## tetragonal As2BaGaLiO5Sc2Sr2 (I-4m2)
r2SCAN results
splitting between the top two valence bands at the VBM: 0.00 eV
minimum VB1–VB2 splitting over states near the VBM: 0.00 eV
splitting between the spin-up and spin-down valence band maxima: 0.00 eV